First-principles data

| Crystal | Space group | Case | Theory | Remark | Result |
|---|---|---|---|---|---|
| Fe<sub>2</sub>SN<sub>3</sub> | Pm | - | DFT-PBEsol | - | mass per unit volume 5.928 g/cc; mean nearest-neighbor separation 1.626 Å; unit-cell parameter a 4.002 Å; length of lattice vector b 2.690 Å; c-axis length 4.836 Å; lattice parameter β (conventional cell) 90.71 degrees |
| ScCoPdZn | F-43m | neutral Sc-on-Zn antisite, 32-atom cell, from the pure elements | SOGGA11 | doubtful: it includes the strain energy of another functional's geometry | E<sub>f</sub> 0.3 eV |
| intermetallic Mg<sub>4</sub>ScRh<sub>5</sub> | P4/mmm | - | rMS-RPBEl | doubtful: it includes the strain energy of another functional's geometry | formation energy -0.5 eV per atom |
| In<sub>4</sub>P<sub>2</sub>AsSb | Cm | Se at the As position (site 2 of 2), 1 of 4 replaced | SG4 | doubtful | substitution energy E<sub>sub</sub> -0.2 eV |